First-principles data

Crystal & Symmetry & System & Functional & Remark & Result & experimental value \\
\hline
LaScAl$_4$ & Pmma & - & r²SCAN & - & calculated bandgap 0.00 eV & - \\
MoNi4 & R-3m & - & r²SCAN & - & single-crystal elastic constant C13 123.0 GPa; single-crystal elastic constant C33 388.0 GPa; single-crystal elastic constant C44 86.16 GPa; largest atomic spin magnetic moment 0.808 μB; Hill-averaged Poisson ratio 0.348; polycrystalline longitudinal elastic wave velocity v$_l$ 5.764 km/s & - \\
C$_6$H$_{15}$N$_3$O$_7$ & P2$_1$ & at 1.5 GPa & rVV10 & - & lowest q = 0 optical phonon frequency ν$_{opt}$ (minus sign if imaginary) 38.31 cm^-1 & - \\
Cs$_2$Rb$_2$HgSb$_2$ & R-3m & biaxial ε$_∥$ = -1%, (0001) plane & PET-MAD-S 1.6 (machine-learned potential) & - & volume 51.7 Å3/atom & - \\
Pb$_3$ZrHf$_2$O$_9$ & Cm & - & DFT-LDA & doubtful: it includes the strain energy of another functional's geometry & formation enthalpy -2.82 eV/atom & - \\
Ti2O3 & Ia-3 & - & GGA-PBEsol & - & single-crystal elastic constant C44 65.14 GPa; largest atomic spin magnetic moment 0.774 μB; Hill-averaged Poisson ratio 0.362; polycrystalline longitudinal elastic wave velocity v$_l$ 7.963 km/s; isotropic aggregate V$_S$ 3.702 km/s; θ$_D$ from the mean sound velocity 567.7 K & Ti2O3 (phase not stated): Debye temperature = 672 K (3 to 15 K, calorimetric, low-temperature heat capacity); Ti2O3 (α-Al2O3 type, R-3c): Poisson's ratio = 0.302 (296 K, Hill average of single-crystal constants, ultrasonic pulse), longitudinal speed of sound = 8.535 km/s (296 K, Hill average of single-crystal constants, ultrasonic pulse), transverse speed of sound = 4.543 km/s (296 K, Hill average of single-crystal constants, ultrasonic pulse) \\
Ga$_2$YB$_2$N$_5$ & R3m & - & r²SCAN & - & optical reflectivity at a wavelength of 589 nm 21.37 %; n at 589 nm 2.713; extinction coefficient at 589 nm 0.122; n at 193 nm 2.303; extinction coefficient at 193 nm 1.108 & - \\
IrRh$_2$Fe$_3$Co$_2$ & Fmmm & - & GGA-PBEsol & - & volume 12.0 Å3/atom & - \\
LaYO$_3$ & R-3 & biaxial ε$_∥$ = +0.75%, (11-20) plane & GGA-PBEsol & - & calculated bandgap 3.94 eV & - \\
Sc$_2$MnCuSi$_4$ & Amm2 & +2.4% (001) biaxial strain, out-of-plane dimension fixed & BEEF-vdW & - & density of states within about 0.2 eV of the Fermi energy 0.526 states/eV per atom; strain energy 16.64 meV/atom; mean in-plane stress (negative in compression) 7.368 GPa & - \\
PbMgSn$_2$S$_4$ & Cmmm & cell parameters taken from PbMgSn$_2$Se$_4$ & HSE & - & calculated bandgap 0.19 eV & - \\
TiNb$_2$Mo$_9$ & Immm & - & HSEsol & - & density of states within about 0.4 eV of the Fermi energy 0.426 states/eV per atom & - \\
ordered Ge$_{0.5}$Si$_{0.5}$O$_2$ & P-42$_1$m & biaxial ε$_∥$ = +0.8%, (001) plane & SCAN & - & volume 8.7 Å3/atom & - \\
Ba$_2$Zn$_2$Se$_3$S & C2/m & - & HSE & - & total energy with respect to the Pm-ordered phase 0.659 meV/atom & - \\
Fe$_5$Co$_2$Pt & R3m & - & EAM (force field) & - & single-crystal elastic constant C44 70.77 GPa; Hill-averaged Poisson ratio 0.331; polycrystalline longitudinal elastic wave velocity v$_l$ 5.551 km/s; isotropic aggregate V$_S$ 2.793 km/s; θ$_D$ from the mean sound velocity 413.3 K & - \\
TiNi$_2$Zn & P4/mmm & - & r²SCAN & without LO-TO splitting & highest optical phonon frequency at Γ 299 cm^-1 & - \\